Calculated properties

## amorphous In-Zn-O with In:Zn = 1:3, O atom (bonded to 1 In and 3 Zn; 3.07 Å from the defect) at an O vacancy (charge 0; the missing O was bonded to 2 In and 1 Zn; nearest metals Zn at 1.2 Å, In at 1.9 Å, In at 2.1 Å, Zn at 3.2 Å and Zn at 3.4 Å)
r2SCAN results
remark: not checked against measurements; a learned potential made the glass; with the core hole its sign may differ
initial-state O 1s core-level binding energy shift relative to the O average in the defect-free film: 0.07 eV
initial-state O 1s core-level binding energy shift relative to the same atom in the defect-free structure: 0.01 eV

## amorphous In-Ga-Zn-O (In:Ga:Zn = 1:4:1), O atom (bonded to 1 In, 1 Ga and 1 Zn at 1.83 to 2.06 Å), defect-free, quenched sample 7
LAK on r²SCAN geometries results
remark: such values missed their lab check; a learned potential made the glass
electric quadrupole coupling constant C_Q of the O-17 nucleus: 4.66 MHz

## gallium(III) nitride, Ca–Sn defect pair (CaGa–SnGa), charge +1, spin 1/2, about C1 symmetry, nucleus: Ga with 4 N at 1.93 to 1.95 Å, 4.65 Å from the atom with the most spin
DD-PBE0 on HSE06 geometries results
remark: the isotropic part lacks core polarization
Fermi contact term for ⁶⁹Ga: -10.9 MHz
axial hyperfine coupling constant b of ⁶⁹Ga (with A∥ = a + 2b): 3.44 MHz

## alpha-aluminium oxide, Ga–Zn defect pair (GaAl–ZnAl), charge 0, spin 1/2, about C1 symmetry, nucleus: Ga with 6 O at 1.89 to 2.09 Å, part of the defect, 4.26 Å from the atom with the most spin
HSE06 results
remark: HSE06, which gave the structure, may spread the hole too far; the isotropic part lacks core polarization
principal value of A(⁶⁹Ga) closest to zero: -9.68 MHz
gallium-69 hyperfine parameter along the principal axis of second-strongest coupling: -10.3 MHz
largest-magnitude principal value of the ⁶⁹Ga hyperfine tensor: -10.5 MHz

## amorphous In-Ga-Zn-O (In:Ga:Zn = 1:1:2), O atom (of a hydroxyl; neighbours Zn at 1.98 Å (which has 4 O), In at 2.27 Å (5 O), In at 2.31 Å (5 O); H at 0.988 Å; 0.99 Å from the defect) at two interstitial H from a split H2 (charge 0; as one H on metal and a hydroxyl; the metals nearest to either H are Zn at 1.6 Å, Zn at 2.5 Å, In at 2.6 Å, In at 2.6 Å and In at 2.8 Å)
r2SCAN results
remark: such values missed their lab check; a learned potential made the glass
electric quadrupole coupling constant C_Q of the O-17 nucleus: -4.71 MHz
quadrupolar asymmetry parameter ηQ: 0.27

## CoSi2 in Fm-3m, cleavage through a sheet of Ge on Si sites in the (111) plane, fluorite-type structure, 2.05 Ge per nm² or 1 per 4 primitive cells of the plane, neutral cell, cut between atomic planes 1.53 Å apart, with Si outermost on both sides
PBEsol on rescaled r²SCAN geometries results
remark: not checked against measurements
change in relaxed ideal work of fracture per Ge atom (energy at the new surface minus that in the bulk, negative if embrittling): -0.68 eV
relative change in relaxed work of separation with respect to the pure crystal: -6.5 %
relaxed work of separation W_sep (both surfaces combined): 3.20 J/m^2

## clean RuO2(110) surface, ordered monolayer of the alcohol C12H26O (R-OH → RO* + H*, R = dodecyl, H* on a surface anion), 5.1 molecules per nm², 2 per cell
r²SCAN+rVV10 on rev-vdW-DF2 geometries results
remark: not checked against measurements; r2SCAN+rVV10's magnetism here may be an artefact; protons moved, so the layer isn't quite the equation's product; without spin, though the layer may be magnetic
energy change per molecule on reaction of the gas with the uncoated surface (negative if energy is released): -2.46 eV

## reaction NiCp(NO)* → Ni(cyclo[CCHCHCHCH])(NO)* + H* on Ni/Si-terminated NiSi(111) precovered with 4.3 I per nm², 1.16 nm² cell
harmonic transition-state theory on optB88-vdW//rev-vdW-DF2 results
remark: the same calculation in rev-vdW-DF2 missed its lab check on clean surfaces' barriers; the layer rearranges into a higher form than its reference, and a lower one may exist; the barrier may be too high, as the path starts above the reactants' lowest state; may be too fast, as any rise to the separated fragments isn't counted
log10 of the forward rate constant in s⁻¹ at 200 °C: -9.3
log10 of the forward rate constant in s⁻¹ at 300 °C: -5.5
log10 of the forward rate constant in s⁻¹ at 400 °C: -2.8

## gaseous La(OH)(OEt)2, name: diethoxo(hydroxo)lanthanum
G0W0@ωB97X-D3(BJ)//ωB97X-D3(BJ) results
remark: not checked against measurements
negative of the energy of occupied level 7 relative to vacuum, counted from the highest, degenerate levels grouped: 14.6 eV
negative of the energy of occupied level 8 relative to vacuum, counted from the highest, degenerate levels grouped: 14.7 eV
negative of the energy of occupied level 9 relative to vacuum, counted from the highest, degenerate levels grouped: 15.0 eV
negative of the energy of occupied level 10 relative to vacuum, counted from the highest, degenerate levels grouped: 15.5 eV
negative of the energy of occupied level 11 relative to vacuum, counted from the highest, degenerate levels grouped: 19.4 eV
negative of the energy of occupied level 12 relative to vacuum, counted from the highest, degenerate levels grouped: 23.0 eV

## (111) face of bare rhodium, ordered monolayer of the alkyne C8H6 (R-C≡CH → RCC* + ½ H2, R = phenyl), 4.6 molecules per nm², 2 per cell
rev-vdW-DF2 results
remark: this kind of calculation missed its lab check; such changes were mostly too negative
WF shift vs. uncoated substrate: -1.61 eV

## diffusion of the pair of substitutional P and a vacancy on Si sites along the coincidence interface of tetragonal MoSi2(110) with Si-terminated 3C-SiC(111), matched at 4:9 surface cells, rotated by 0.1°, SiC strained by -2% and -2.3%
PBEsol results
remark: the same calculation in r2SCAN missed its lab check; an idealized interface
migration activation energy Ea,m parallel to [-111]: 1.51 eV
activation energy for in-plane migration normal to [-111]: 1.51 eV
lowest-direction migration energy relative to bulk: 0.69 eV
migration barrier in the easiest direction minus the bulk's, plus the segregation energy: 0.02 eV

## the reaction Ru(acac)2(CO)2* → Ru(CH3C(O)CHC(CH2)O)(acac)(CO)2* + H* on Ru(0001) precovered with 5.0 O per nm², 1.59 nm² cell, acac: acetylacetonate
harmonic transition-state theory on r²SCAN+rVV10//rev-vdW-DF2 results
remark: the same calculation in rev-vdW-DF2 missed its lab check on clean surfaces' barriers; any barrier to entering the layer is left out; may be too fast, as any rise to the separated fragments isn't counted
log10(sr) at 300 °C, with sr the reactive sticking coefficient without blocking by the layer: 0.0

## reaction NiCp(NO)(g) + 2 AlI3(g) + 4 H2(g) → NiAl(s) + AlCp(g) + 1/2 N2(g) + H2O(g) + 6 HI(g)
ωB97M(2) with measured sublimation enthalpies and rev-vdW-DF2's formation energy of the solid results
remark: the same calculation in ωB97M-V missed its lab check
heat of reaction at 298 K (ΔH): 2.86 eV

## aluminium nitride, Zr–N defect pair (Zr_Al–N_i), charge +1, spin 1/2, about C1 symmetry, nucleus: Al with 4 N at 1.86 to 1.91 Å, 2.42 Å from the atom with the most spin
r²SCAN on HSE06 geometries results
remark: the isotropic part lacks core polarization
isotropic ²⁷Al HFCC: 40.0 MHz
b(²⁷Al) = (A∥ − A_iso)/2: 5.32 MHz

## a Ge dangling bond (backed by two O and one Ge) near the interface of GeO2 on Ge(001) (model 2), 1.1 Å into the amorphous GeO2 from interface 1, total charge 0, reaction: Ge• + HCl → Ge-Cl + H
LC-ωPBE results
remark: one path at one site in one model; the released atom ends up bonded, not free; may include a change elsewhere in the stack; the start is hardly a minimum; not checked against measurements
energy barrier from the initial state to the transition state: 0.10 eV

## rutile titania, Mn at the Ti position (MnTi), charge 0, spin 3/2, about D2h symmetry, nucleus: Ti with 6 O at 1.93 to 1.99 Å, 2.93 Å from the atom with the most spin, mean of 2 alike
HSE06 results
Voronoi spin population of the atom: 0.005 electrons
local s-channel spin population (PAW-sphere projection): 0.002 electrons
Np↑ − Np↓ in the atom's PAW sphere: 0.001 electrons
Nd↑ − Nd↓ in the atom's PAW sphere: 0.004 electrons

## amorphous SiO2 with 1.4 free OH groups per nm², one impact of a neutral 25 eV Kr atom, incident along the normal, aimed at a point 0.1 Å from the highest Si atom, on a line that passes 1.28 Å from O at the top and 1.96 Å from H 0.1 Å above the top, slab at 0 K
PBEsol on r²SCAN geometries results
remark: not checked against measurements; one trajectory, not a mean; a learned potential made the glass
residual energy change ΔE (relaxed slab and departed species at rest minus unperturbed slab and free projectile): 3.41 eV

## carbon in Fd-3m, S–C defect pair (S_C–C_i), charge +1, spin 1/2, about C1 symmetry, nucleus: C with 3 C at 1.33 to 1.44 Å, part of the defect and with the most spin
PBEsol on HSE06 geometries results
isotropic HFCC for ¹³C: 53.8 MHz
¹³C anisotropic hyperfine parameter b (A∥ = a + 2b): 71.7 MHz
Voronoi spin population of the atom: 0.592 electrons

## gaseous W(CO)4(NCMe), name: (acetonitrile)tetracarbonyltungsten
G0W0@ωB97X-D3(BJ)//ωB97X-D3(BJ) results
remark: not checked against measurements
negative of the energy of occupied level 19 relative to vacuum, counted from the highest, degenerate levels grouped: 24.4 eV
negative of the energy of occupied level 20 relative to vacuum, counted from the highest, degenerate levels grouped: 28.4 eV
negative of the energy of occupied level 21 relative to vacuum, counted from the highest, degenerate levels grouped: 34.2 eV
negative of the energy of occupied level 22 relative to vacuum, counted from the highest, degenerate levels grouped: 35.2 eV

## MgO in Fm-3m, Ga on Mg's site next to interstitial H, charge -1, spin 1/2, about C3v symmetry, nucleus: Mg with 6 O at 1.94 to 2.13 Å, 4.21 Å from the atom with the most spin, mean of 3 alike
PBEsol on HSE06 geometries results
remark: this charge is never the stable one
²⁵Mg quadrupolar coupling constant CQ: -9.06 MHz
Voronoi spin population of the atom: 0.003 electrons

## bare (100) surface of Si0.5Ge0.5, p(2×2) reconstructed with tilted dimers, etch step (*Ge)(*GeCl)(*Si)SiCl → the surface without it + SiCl2(g) (SiCl2 leaving, with its neighbour's Cl; once the site has reacted with 1 Cl2), 1.22 nm² cell
r²SCAN+rVV10 results
remark: for the first to leave a perfect terrace; its k-points omit Γ, so the gap may be too wide; one random arrangement of the alloy
slab HOMO energy vs. vacuum after reaction, with any gas-phase product removed: -5.00 eV
lowest unoccupied orbital energy ε_LUMO of the slab relative to E_vac (post-step, any volatile product removed): -4.51 eV

## cation-codoped polar orthorhombic HfO2 containing Y (12.5% of cation sites) and W (6.25% of cation sites), stress-free, one quasi-random Hf26Y4W2O64 cell, single domain, axis 1 the long one and 3 along the polarization as counted from fluorite
HSE06 results
remark: not checked against measurements
piezo coefficient d33: -2.3 pm/V
piezo coefficient d31: -7.5 pm/V
piezo coefficient d32: -1.2 pm/V
piezo coefficient d15: -6.0 pm/V
piezo coefficient d24: 4.5 pm/V
d33,f (clamped film, along c): -4.26 pm/V

## gaseous AsH2(NEt2), name: (diethylamino)arsine
G0W0@ωB97X-D3(BJ)//ωB97X-D3(BJ) results
negative of the energy of occupied level 1 relative to vacuum, counted from the highest, degenerate levels grouped: 8.5 eV
negative of the energy of occupied level 2 relative to vacuum, counted from the highest, degenerate levels grouped: 9.8 eV
negative of the energy of occupied level 3 relative to vacuum, counted from the highest, degenerate levels grouped: 11.8 eV
negative of the energy of occupied level 4 relative to vacuum, counted from the highest, degenerate levels grouped: 12.2 eV
negative of the energy of occupied level 5 relative to vacuum, counted from the highest, degenerate levels grouped: 12.5 eV
negative of the energy of occupied level 6 relative to vacuum, counted from the highest, degenerate levels grouped: 12.9 eV

## F-43m AlSb containing 2.7×10²⁰ cm⁻³ of C_Sb defects (1.56% of Sb sites), periodic array of neutral dopants, at the undoped r2SCAN+rVV10 lattice, no spin-orbit coupling
TASK on r²SCAN geometries results
remark: the same calculation in HSE06 missed its lab check
calculated doping-induced band gap change between the host-like band edges: -0.035 eV